Simulation summary

formula; case; method; remark; mean electronic dielectric constant
P42/nmc tetragonal ZrO2 containing 12.5% titanium on the metal sites; stress-free, one quasi-random Zr28Ti4O64 cell; PBEsol; "not checked against measurements; the tetragonal cell is distorted, and is tetragonal only on average"; 5.71
P42/nmc-phase ZrO2 with 6.25% La and 6.25% Al cation substitution, compensated by vacancies on 3.12% of the O sites; stress-free, one quasi-random Zr28La2Al2O62 cell; r2SCAN+rVV10; "not checked against measurements; the tetragonal cell is distorted, and is tetragonal only on average"; 4.93
P42/nmc tetragonal Hf0.5Zr0.5O2 containing 12.5% cerium on the metal sites; clamped to the polar phase's (111) plane at +2% biaxial strain, in its own lowest orientation, one quasi-random Hf14Zr14Ce4O64 cell; r2SCAN+rVV10; "not checked against measurements; the tetragonal cell is distorted, and is tetragonal only on average"; 5.16
Te-doped monoclinic HfO2 (P21/c) with 3.12% of cation sites substituted; stress-free, one quasi-random Hf31TeO64 cell; LDA; not checked against measurements; 5.06
polar orthorhombic (Pca21) HfO2 with Bi on 6.25% of the cation sites and compensating vacancies on 1.56% of the O sites; stress-free, one quasi-random Hf30Bi2O63 cell; r2SCAN+rVV10; not checked against measurements; 4.84
Er-doped, O-deficient tetragonal Hf0.5Zr0.5O2 (P42/nmc) with Er on 6.25% of cation sites and compensating vacancies on 1.56% of O sites; stress-free, one quasi-random Hf15Zr15Er2O63 cell; PBEsol; not checked against measurements; 5.32
In-doped monoclinic Hf0.5Zr0.5O2 (P21/c) with In on 18.8% of cation sites and charge-compensating vacancies on 4.69% of O sites; stress-free, one quasi-random Hf13Zr13In6O61 cell; LDA; not checked against measurements; 4.96
monoclinic P21/c Hf0.5Zr0.5O2 co-doped with In (6.25%) and Ta (6.25%) on the cation sublattice; stress-free, one quasi-random Hf14Zr14In2Ta2O64 cell; LDA; not checked against measurements; 5.19
tetragonal (P42/nmc) ZrO2 with Sc on 3.12% of the cation sites and V on 3.12% of the cation sites; stress-free, one quasi-random Zr30ScVO64 cell; r2SCAN+rVV10; not checked against measurements; 5.14
monoclinic (P21/c) HfO2:Zr, 25% cation substitution, dopants in successive adjacent cation planes perpendicular to the polar phase's c direction; stress-free, Hf24Zr8O64 cell; r2SCAN+rVV10; not checked against measurements; 4.66
P42/nmc-phase HfO2 with 12.5% La and 6.25% Ge cation substitution, compensated by vacancies on 3.12% of the O sites; stress-free, one quasi-random Hf26La4Ge2O62 cell; LDA; "not checked against measurements; the tetragonal cell is distorted, and is tetragonal only on average"; 5.05
tetragonal polymorph of Hf0.5Zr0.5O2 (P42/nmc); clamped to the polar phase's (101) plane at -1% biaxial strain, in its own lowest orientation, one quasi-random Hf16Zr16O64 cell; LDA; not checked against measurements; 5.41
polar orthorhombic (Pca21) Hf0.5Zr0.5O2 with Sb on 18.8% of the cation sites and compensating vacancies on 4.69% of the O sites; stress-free, one quasi-random Hf13Zr13Sb6O61 cell; HSE06; not checked against measurements; 4.77
Ge-doped monoclinic Hf0.5Zr0.5O2 (P21/c) with 3.12% of cation sites substituted; stress-free, one quasi-random Zr16Hf15GeO64 cell; r2SCAN+rVV10; not checked against measurements; 4.73
tetragonal P42/nmc Hf0.5Zr0.5O2 co-doped with Nb on 6.25% of cation sites and N on 3.12% of anion sites; stress-free, one quasi-random Hf15Zr15Nb2O62N2 cell; r2SCAN; "not checked against measurements; the tetragonal cell is distorted, and is tetragonal only on average"; 5.04
tetragonal (P42/nmc) Hf0.5Zr0.5O2 with La on 3.12% of the cation sites, Y on 3.12% of the cation sites and compensating vacancies on 1.56% of the O sites; stress-free, one quasi-random Hf15Zr15LaYO63 cell; HSE06; "not checked against measurements; the tetragonal cell is distorted, and is tetragonal only on average; the cell is held, and may deform if free"; 4.51